LDA gives orthorhombic CdPb₃SSeTe₂ (space group Fmmm) (remark: doubtful: it includes the strain energy of another functional's geometry) a mixing enthalpy with respect to Pmmm Pb₄SSeTe₂ and Pmmm Cd₄SSeTe₂ of 7.556 meV per atom.
PBEsol predicts that orthorhombic Cd₃PbSSeTe₂ (space group Fmmm) (remark: doubtful: the cell and its end members may not have kept one structure) has a mixing enthalpy with respect to Pmmm Pb₄SSeTe₂ and Pmmm Cd₄SSeTe₂ of -13.11 meV per atom.